First-principles data

Calculations on t-phase Hf0.5Zr0.5O2 (space group P42/nmc) with 12.5 cation% Gd and 12.5 cation% Ta (fully relaxed Hf12Zr12Gd4Ta4O64 supercell, one special quasi-random structure) with r²SCAN+rVV10 (remark: this method missed its lab check) yield an energy relative to the polar Pca21 phase of -5.9 meV per formula unit.

Calculations on dissociation of adsorbed cyclo[CCCHCHCHCH] into cyclo[CCCCHCHCH]* and H* on Mo(321) with rev-vdW-DF2 (remark: this method missed its lab check) yield an activation barrier from the adsorbed reactant of 0.86 eV.

Calculations on an N atom (bonded to 3 C, and to Ti of the surface) of intact adsorbed NMe3 on clean TiN(100) (adsorbed at a surface density of 0.86 × 10¹⁴ per cm²) with r²SCAN on r²SCAN+rVV10 geometries (remark: the hole is probably overscreened in this small cell) yield a Bader charge of N (with the core hole, counting its charge) of -1.14 e and an adsorbate's gain of Bader electrons with the core hole (which overstates the charge transfer) of 0.39.

With DFT-r2SCAN, we obtain for CaPd5 in P6/mmm (remark: not checked against measurements) a share of the projected density of states at the Fermi level (Ca s orbitals) of 1 %, a share of the projected density of states at the Fermi level (Ca d orbitals) of 1 %, a share of the projected density of states at the Fermi level (Pd s orbitals) of 9 %, a share of the projected density of states at the Fermi level (Pd p orbitals) of 2 % and a share of the projected density of states at the Fermi level (Pd d orbitals) of 87 %.

With LAK ΔSCF on r²SCAN geometries, we obtain for an In atom (with a share of the trapped electrons; neighbours O at 2.16, 2.18 and 2.19 Å; nearest metal Ga at 3.07 Å; 2.86 Å from the defect) at interstitial H (charge -1; as a hydroxyl; nearest metals Zn at 2.4 Å, In at 2.7 Å, Zn at 2.8 Å, In at 2.9 Å and In at 2.9 Å) in reduced-density amorphous InGaZnO4 (ρ = 5.24 g cm⁻³) (remark: not checked against measurements; a learned potential made the glass; it may ionize in a larger cell; metals trap two of the electrons, and in HSE06 such forms are almost never as stable as charge +1; without the cell's charged background, about 0.2 eV higher per unit of positive charge) a core-level In 3d binding-energy shift (relative to its element's mean in the defect-free film) of -1.24 eV.

Calculations on Hf-substituted anatase TiO2 (5 Hf on Ti sites per 8 formula units) (SG P2, 1 SQS cell, unstressed, ideal-anatase axes a ≤ b) with DFT (LDA) (remark: the same calculation in r2SCAN+rVV10 missed its lab check) yield a soft-mode frequency along a of 245 cm-1, a soft-mode frequency along b of 245 cm-1, a soft-mode frequency along c of 317 cm-1, a soft-mode share of the ionic permittivity along a of 0.16, a soft-mode share of the ionic permittivity along b of 0.16 and a soft-mode share of the ionic permittivity along c of 0.41.

With r²SCAN-D4/SMD//B3LYP-D4 with 12 explicit outer waters, we obtain for the aqueous binding of C2H2O2S²⁻ to [Ni(H2O)6]²⁺ yielding [Ni(C2H2O2S)(H2O)4] + 2 H2O (ligand, in any protonation state: thioglycolate) (remark: the same calculation in ωB97M-V/SMD missed its lab check; the method's mean absolute error on like measurements is 1.9 log units) a log10 of the binding constant at 25 °C of 8.5.

With RPBE//r²SCAN+rVV10, we obtain for the reaction O-Zr(NMe2)3* + H2O → O-Zr(NMe2)2(OH)* + HNMe2 (co-reactant's ligand exchange; following O-H* + Zr(NMe2)4 → O-Zr(NMe2)3* + HNMe2; the grafted Zr is bonded to one O and one OH of the surface) on alpha-cristobalite SiO2 (101) surface, single silanol coverage 4.9 /nm² (surface supercell of 1.63 nm²) (remark: not checked against measurements; the starting surface has a lower form) an adsorption energy before reaction (negative if bound) of -0.06 eV and a reaction energy (from the separated reactants to the separated products, at the best site found) of -0.94 eV.

With ωB97M-V//ωB97X-D3(BJ), we obtain for the gas-phase protolysis InCp + HCOOH → In(HCOO) + CpH a reaction enthalpy at 298 K of -2.3 kJ/mol, a Gibbs energy of reaction at 100 °C and 1 bar of -7.3 kJ/mol, a Gibbs energy of reaction at 200 °C and 1 bar of -8.5 kJ/mol, a Gibbs energy of reaction at 300 °C and 1 bar of -9.8 kJ/mol and a Gibbs energy of reaction at 400 °C and 1 bar of -11.0 kJ/mol.

Calculations on a S dopant on an As site (S_As) in zinc-blende gallium arsenide in F-43m (N_defect = 1e20 cm^-3, charge state +1, free-carrier scattering omitted) with PBEsol (partly with r²SCAN force constants) + T-matrix and Boltzmann transport (remark: the same calculation in r2SCAN missed its lab check on dopants that give free carriers; the defect's scattering is probably a little low) yield a reduction of the lattice thermal conductivity at 300 K of 13 % and an added thermal resistivity at 300 K of 4.2 m K/kW.

With r²SCAN+rVV10, we obtain for HfO2 in the monoclinic P21/c phase with cation-site fractions of 12.5% Al and 6.25% Ti and a compensating O-site vacancy fraction of 3.12% (fully relaxed Hf26Al4Ti2O62 supercell, one special quasi-random structure) a monoclinic angle of 99.0 degrees and a volume per cation site of 33.31 Å³.

With rev-vdW-DF2, we obtain for C2H6 on Si-terminated h-MoSi2(10-11) (remark: this method missed its lab check on binding energies) a harmonic free energy of adsorption at 10 Pa (200 °C) of 0.70 eV, a harmonic free energy of adsorption at 10 Pa (300 °C) of 0.88 eV and a harmonic free energy of adsorption at 10 Pa (400 °C) of 1.06 eV.

With transition-state theory on ωB97M-V//PBE0-D3(BJ) with Lindemann falloff, we obtain for the gas-phase reaction CH3CH(CH3)NHCCH → CH3CHCH2 + CHCNH2 (remark: this method missed its lab check on main-group rates) a log10 of the rate constant in s⁻¹ (300 °C, in 100 Pa of N2) of -12.3.

With DFT-HSE06, we obtain for w-AlN:Sc with Sc at 16.7% of cation sites, located in every other (0001) cation plane (no applied stress or strain, modeled with an Al40Sc8N48 cell) a static permittivity perpendicular to c (at fixed strain) of 8.57 and a static permittivity along c (at fixed strain) of 10.41.

With DFT-r2SCAN, we obtain for an O atom (bonded to 2 In and 1 Ga; 3.70 Å from the defect) at interstitial H (charge +1; as a hydroxyl; nearest metals In at 2.5 Å, In at 2.6 Å, In at 2.8 Å, Ga at 3.1 Å and In at 3.1 Å) in amorphous oxide with a metal composition of In:Ga:Zn = 4:1:1 (remark: not checked against measurements; a learned potential made the glass; without the cell's charged background, about 0.2 eV higher per unit of positive charge; with the core hole its sign may differ) an initial-state O 1s binding-energy shift (relative to its element's mean in the defect-free film) of 0.35 eV and an initial-state O 1s binding-energy shift (relative to the same atom without the defect) of 0.03 eV.

Calculations on the reaction H* + H* → H2(g) (recombinative desorption) at neighbouring atoms of two dimers in one row (Ge-H and Ge-H) on otherwise clean Ge(001)-2×1, strained by −3.0% in its plane (2.41 nm² cell) with transition-state theory on r²SCAN+rVV10 (remark: this method missed its lab check on barriers; a state with two lone dangling bonds may have a lower, spin-polarized form) yield a log10 of the rate constant of crossing the barrier in s⁻¹ (300 °C) of -1.6, a log10 of the rate constant of crossing the barrier in s⁻¹ (400 °C) of 0.8 and a log10 of the rate constant of crossing the barrier in s⁻¹ (500 °C) of 2.5.